Calculated properties

When the (101) surface of Rb₂Hg₂SnI₄ (I4/mmm, no. 139) (t_film = 12.5 Å) is calculated with GGA-PBEsol, the E_vac − E_VBM is 4.35 eV.
We ran DFT-LDA on the (010) surface of Au₃Sb₂ (Ibam, no. 72) (t_film = 22.7 Å) (remark: doubtful: it includes the strain energy of another functional's geometry) and found that its E_surf is 0.78 J/m².
We ran PET-OMat-S (machine-learned potential) on the neutral Nᵢ defect in Co₃Cu₂ (Cm, no. 8) (30-atom supercell, Cu-rich conditions) and found that its defect formation enthalpy ΔHf is 0.16 eV.
When Sc substituting for Ti in orthorhombic CaTiO3 (Pnma) (1 in 8) is calculated with r²SCAN+D3(BJ), the ΔE_sub is 2.18 eV.